DFT results

r2SCAN+rVV10 with HSE06 band edges predicts that W2C(101) (Pbcn) deposited on AlSb(110) (F-43m) (remark: this method failed a lab check: a barrier's change between two metals on one substrate) has an electron barrier of 0.719 eV and a hole barrier of 0.835 eV.

r2SCAN+rVV10 with HSE06 band edges predicts that Pt(001) deposited on HfSiO4(100) has an electron barrier of 3.59 eV.